Calculated properties

NaSnB3 [R-3m] by r2SCAN => ΔEf 0.02 eV/atom
Ni3RhPt2 [P2/m] by r2SCAN => net magnetization 0.74 μ_B/atom
Cs₂₄Sn₇As₂Te₂₃ [P1] by HSEsol => net magnetization 0.00 μ_B/atom
IrPd6Au2Zn9 [Cmmm], (331) surface by r2SCAN => workfunction 4.81 eV
Sc2AuZn [Fm-3m], neutral Zn vacancy by r2SCAN => net moment change per monovacancy (ΔM_vac) 0.00 μ_B
Li₁₂Al₁₃O₂₆ [R3̄] by r2SCAN => compression modulus 148 GPa
YHfPt₆ [R3̄m], (0001) face by r2SCAN => surface energy σ 1.67 J/m^2
IrBH [P4/nmm], (001) face by r2SCAN => workfunction 6.24 eV